YRhSi3 (I4mm)
functional: r²SCAN
magnetic moment: 0.00 μB per atom